Task: estimate the HSE06 result for Ge on Si's site next to interstitial H in diamond cubic Si (Fd-3m) (charge 0, spin 1/2, about C3v symmetry, nucleus: Si with 4 Si at 2.34 to 2.36 Å, 5.66 Å from the atom with the most spin, mean of 3 alike) (remark: this charge is never the stable one; probably depends on the cell's size; the isotropic part lacks core polarization).
Answer: smallest-magnitude principal value of the ²⁹Si hyperfine tensor -29.1 MHz, ²⁹Si A-tensor principal component of second-largest magnitude -29.6 MHz and largest-magnitude principal component of A(²⁹Si) -32.4 MHz

Q: What does HSE06 give for the V<sub>Si</sub>-O<sub>C</sub> complex in 4H-SiC (4H polytype, charge -1, spin 1/2, on the hexagonal site of C and the quasi-cubic site of Si, about C1 symmetry, nucleus: Si with 4 C at 1.83 to 1.90 Å, 1.83 Å from the atom with the most spin) (remark: the isotropic part lacks core polarization)?
A: The smallest-magnitude principal value of the ²⁹Si hyperfine tensor is 29.9 MHz, the ²⁹Si A-tensor principal component of second-largest magnitude is 30.9 MHz and the largest-magnitude principal component of A(²⁹Si) is 33.2 MHz.